Compound & Case & Functional & Remark & Electron affinity [eV] \\
\hline
ZrSSe & 2D sheet & DFT-LDA & - & 5.58 \\
Ba2SnGeS4 & 2D sheet & GGA-PBEsol & doubtful & 2.28 \\
GeBi2Te4 & sheet & GGA-PBEsol & - & 4.22 \\
Al2SeS & sheet & HSE & - & 3.77 \\